Zr2VNi3 (space group R-3m, #166) was studied in WC, where its N(E) within ~0.2 eV of E_F equals 1.322 states/eV per atom. VCd3 (space group Pm-3m, #221) (at the lattice parameters of NbCd3) was studied in MS0, where its N(E) within ~0.2 eV of E_F equals 0.579 states/eV per atom, its Fermi-surface average of v_F equals 5.010 10⁵ m/s, its electron spin polarization in an energy window around E_F equals -25.87 % and its maximum site-projected spin moment equals 2.001 Bohr magnetons. Within MVS, Co4Cu (space group I4/m, #87) (at the lattice parameters of Ir4Cu) is found to have a N(E) within ~0.2 eV of E_F of 1.099 states/eV per atom, an electron spin polarization in an energy window around E_F of -75.50 % and a maximum site-projected spin moment of 2.141 Bohr magnetons. Within BLYP, Ru9Pt (space group P-6m2, #187) is found to have a N(E) within ~0.2 eV of E_F of 0.879 states/eV per atom. TaNb2W4Cr (space group R-3m, #166) was studied in HSE12s, where its N(E) within ~0.2 eV of E_F equals 0.512 states/eV per atom. ZrTiTe4 (space group P2/m, #10) ([001] axis strained by +2%, remaining dimensions unchanged) was studied in r²SCAN+D3(BJ), where its N(E) within ~0.2 eV of E_F equals 0.306 states/eV per atom, its elastic strain energy equals 2.877 meV atom⁻¹ and its tension-positive uniaxial stress equals 1.648 GPa. TaN (space group P63/mmc) (at 1.5 GPa) was studied in WC, where its N(E) within ~0.2 eV of E_F equals 0.258 states/eV per atom and its Fermi-surface average of v_F equals 4.845 10⁵ m/s. Within vdW-DF3-opt2, Ti2VMo2 (space group R-3m, #166) (at 2 GPa) is found to have a N(E) within ~0.2 eV of E_F of 1.280 states/eV per atom.